PBEsol on HSE06 geometries run on monoclinic ZrO2 (P21/c), Ga on Zr's site next to a vacancy of O, charge -2, spin 1/2, on the O site with 3 Zr at a mean 2.09 Å, about C1 symmetry, nucleus: Zr with 7 O at 2.04 to 2.27 Å, 3.46 Å from the atom with the most spin (remark: hardly checked against measurements for such a metal; the orbital term is left out, and may be large; the isotropic part lacks core polarization) finished: b(⁹¹Zr) (axial hf coupling, A∥ = a + 2b) = 0.92 MHz